First-principles data

According to DFT (r2SCAN), Ag2HgSnS4 (I-42m) (+1% uniaxial strain along [001]) has an E(ε) − E(0) of 0.203 meV atom⁻¹ and a uniaxial stress (+ tensile, − compressive) of 0.268 GPa. According to DFT-PBEsol, B3As2Sb (I-4m2) (-2% equibiaxial strain in (001)) has an E(ε) − E(0) of 10.59 meV atom⁻¹ and an avg. in-plane stress (+ = tension) of -5.860 GPa. According to rigid-ion Morse (force field), akimotoite (MgSiO3) (R-3) (ε_[1-100] = +1.5%, uniaxial) has an E(ε) − E(0) of 1.146 meV atom⁻¹ and a uniaxial stress (+ tensile, − compressive) of 2.533 GPa. At the PET-OMAD-S (machine-learned potential) level, WPt2 (Immm) (ε_[100] = -0.75%, uniaxial) shows an E(ε) − E(0) of 0.905 meV atom⁻¹ and a uniaxial stress (+ tensile, − compressive) of -2.715 GPa.